First-principles data

r²SCAN+SOC gives Pd3Ti4V (P4/mmm) a ΔHf of -0.4 eV/atom.
HSE06 gives Li2Sr2PBi (P-6m2) a mean atomic volume of 26 Å³ per atom.
PBEsol+D3 gives Rb4K2Au4BrCl (Imm2) a mean atomic volume of 28 Å³ per atom.
HSE06 predicts that F2Lu2OSe (R-3m) has a theoretical band gap Eg of 3.8 eV.
PBEsol predicts that RbYIn2F6 (R3) has a mean atomic volume of 21 Å³ per atom.
HSE06 predicts that NbSc2Zn (P4/mmm) (biaxial ε∥ = -1.2%, (100) plane) (remark: without LO-TO splitting) has a highest phonon wavenumber at q = 0 (without LO–TO splitting) of 234 cm-1.
EAM (force field) gives Cu3Mg (I4/mmm) a mean atomic volume of 15 Å³ per atom.
MACE-MPA-0 (machine-learned potential) predicts that As4Hf3Mg (Pm-3m) has a ΔHf of -0.9 eV/atom.
PBEsol gives CdCuGaS3 (Cm) (biaxial ε∥ = -3%, (001) plane) (remark: without LO-TO splitting) a highest phonon wavenumber at q = 0 (without LO–TO splitting) of 376 cm-1.
PBEsol predicts that CdIn2O6Sn (R-3) has a stiffness matrix element C33 of 186.3 GPa, a stiffness matrix element C44 of 46.19 GPa, a Poisson's ratio from the Hill-averaged bulk and shear moduli of 0.315, a vL (polycrystal) of 5.503 km/s, a transverse sound velocity vt of the polycrystalline aggregate of 2.858 km/s and a θD from elastic constants of 400.2 K.
optPBE-vdW predicts that B2 AlRh (biaxial ε∥ = -2%, (111) plane) (remark: without LO-TO splitting) has a highest phonon wavenumber at q = 0 (without LO–TO splitting) of 301 cm-1.
PBEsol predicts that InLaO3 (P6_3/mmc) (at 8 gigapascals) (remark: without LO-TO splitting) has a highest phonon wavenumber at q = 0 (without LO–TO splitting) of 664 cm-1.
LDA gives Ag2CdSeSiTe3 (Cm) a lowest zone-center optical phonon frequency (negative if imaginary) of 29.14 cm-1.
WC gives Ag2BeSe4Ti (I-42m) a CBM effective mass of 2.58 mₑ.
r²SCAN predicts that InNaO4Pb (I-4) has a mean atomic volume of 19 Å³ per atom.
PBEsol gives CdGaScSe2Te2 (C2) a lowest zone-center optical phonon frequency (negative if imaginary) of 37.75 cm-1, a relative permittivity εr (electronic contribution, averaged over directions) of 7.970 and an isotropically averaged refractive index n(λ → ∞) of 2.823.